At the r2SCAN level, N on the O site in θ-Al2O3 (C2/m) (at the O site with 3 Al neighbors (average distance 1.79 Å), spin moment 0 μB in the +1 charge state and 1 μB in the 0 charge state) (remark: such energies were too low in their lab check) shows a vertical emission energy if radiative (electron capture at charge +1) of 1.16 eV and a vertical photoionization energy (hole release from charge +1) of 4.41 eV.
At the HSE06 level, the complex formed by an As antisite on the Ga site and Te on the As site in zincblende GaAs (charge 0, spin 1/2, about C3v symmetry, nucleus: As with 4 Ga at 2.45 to 2.46 Å, 6.15 Å from the atom with the most spin, mean of 6 alike) (remark: the isotropic part lacks core polarization; in a test radical the isotropic part was over 25% off the all-electron value) shows an isotropic ⁷⁵As hyperfine coupling a of 44.2 MHz and an axial ⁷⁵As hyperfine coupling b (A∥ = a + 2b) of 1.18 MHz.
According to PBE0-D3(BJ)/SMD//B3LYP-D4 with no outer waters, the aqueous equilibrium [Ge(OH)4] + C6H5NO2 ⇌ [Ge(C6H4NO2)(OH)3(H2O)] (ligand, in any protonation state: picolinate) (remark: not checked against measurements, and ωB97M-V/SMD's mean absolute error on binding constants is 9.3 log units) has a log10 of the equilibrium constant at 25 °C of -2.7.
According to rev-vdW-DF2, bond scission in Al(C2H5)3* to give Al(C2H5)2* and C2H5* on the CoAl(110) slab terminated by Al and Co and precovered with cobalt at 17.6 atoms/nm² (simulation cell of 0.91 nm² in the surface plane) (remark: this method missed its lab check on clean surfaces' barriers; an adsorbed state may be short-lived; it may split as it lands; the barrier may be far too high, as the path may not begin at the reactant's lowest pose; the barrier may be far too high, as the top wasn't joined to the reactant; the barrier may be too low, as DFT didn't follow the whole path; no saddle, as the path falls straight to the products) has an energy of the proposed path's top above the adsorbed reactant of 0.75 eV.